Computed values

According to r²SCAN+SOC, the (001) surface plane of barium disilicide (P4$_{3}$32) (t$_{film}$ = 11.7 Å) (remark: doubtful: it includes the strain energy of another functional's geometry) has a surface energy γ of 0.79 J m⁻².

At the PET-OMat-S (machine-learned potential) level, the (10$\bar{1}$0) surface plane of MgSc$_{4}$PtCu$_{2}$ (R$\bar{3}$m) (t$_{film}$ = 6.7 Å) shows a surface energy γ of 1.21 J m⁻².

At the SCAN+rVV10 level, the (100) surface of Ca2PtO4 (Pbam) (11.4 Å film) (remark: doubtful: it includes the strain energy of another functional's geometry) shows a surface energy γ of 2.21 J m⁻².

At the DFT-r2SCAN level, the (001) surface of YFeAl4 (Pmma) (13.3 Å film) shows a surface energy γ of 1.47 J m⁻².

At the DFT-r2SCAN level, the (001) surface plane of Fe$_{2}$Ir (Cmcm) (t$_{film}$ = 6.0 Å) (remark: not the ground state; doubtful: it includes the strain energy of another functional's geometry) shows a surface energy γ of 1.26 J m⁻².

At the DFT-PBEsol level, the (11-20) surface of LaAlWO6 (P312) (5.1 Å film) shows a surface energy γ of 0.93 J m⁻².

According to DFT-r2SCAN, the (11-20) surface of Co2NiAl3 (P3m1) (6.7 Å film) (remark: doubtful) has a surface energy γ of 1.59 J m⁻².

According to DFT (LDA), the (11$\bar{2}$0) surface plane of Ge$_{3}$C (R$\bar{3}$m) (t$_{film}$ = 7.3 Å) (remark: doubtful: it includes the strain energy of another functional's geometry) has a surface energy γ of 0.99 J m⁻².

According to SevenNet-l3i5 (machine-learned potential), the (001) surface plane of TiIrGe (Pnma) (t$_{film}$ = 11.0 Å) has a surface energy γ of 1.49 J m⁻².

According to HSE12s, the (010) surface of Y3C (Immm) (7.4 Å film) (remark: doubtful: it includes the strain energy of another functional's geometry) has a surface energy γ of 0.83 J m⁻².

At the WC level, the (110) surface plane of Sn$_{5}$Te$_{6}$ (C2/m) (t$_{film}$ = 18.6 Å) (remark: doubtful: it includes the strain energy of another functional's geometry) shows a surface energy γ of 0.31 J m⁻².

At the WC level, the (100) surface plane of La$_{2}$NTe (P4/nmm) (t$_{film}$ = 9.4 Å) shows a surface energy γ of 0.80 J m⁻².

At the DFT-PBEsol level, the (10-10) surface of Zr3Ni4Si2 (P-62m) (16.3 Å film) shows a surface energy γ of 2.41 J m⁻².

At the HSE03 level, the (11$\bar{2}$0) surface plane of Hf$_{2}$CSe (R3m) (t$_{film}$ = 8.4 Å) (remark: doubtful: it includes the strain energy of another functional's geometry) shows a surface energy γ of 2.17 J m⁻².

At the EAM (force field) level, the (100) surface plane of NiAu$_{5}$ (C2/m) (t$_{film}$ = 8.7 Å) shows a surface energy γ of 1.13 J m⁻².

According to r²SCAN+D4, the (11$\bar{2}$0) surface plane of InAlBP$_{3}$ (P3m1) (t$_{film}$ = 9.3 Å) (remark: doubtful: it includes the strain energy of another functional's geometry) has a surface energy γ of 0.54 J m⁻².